When the (111) face of MnTa in Pm-3m (nonmagnetic calculation) is calculated with DFT-r2SCAN, the surface energy σ is 3.74 J m⁻².

When the (011) surface of Ba2ZnS3 in Pnma is calculated with DFT-r2SCAN, the surface energy σ is 0.54 J m⁻².